Computed values

At the SevenNet-0 (machine-learned potential) level, a neutral O vacancy (next to 5 Mg and 1 Zn) in Mg6CdZnO8 (Cmmm) (32-atom cell, from the pure elements) shows a defect formation energy of 6.5 eV.